We ran r2SCAN on a nickel-on-gold substitution (Ni_Au) in Y5Ru2Au in Fmmm (1 of 4 replaced) and found that its N(E) within ~0.4 eV of E_F is 0.764 states/eV per atom.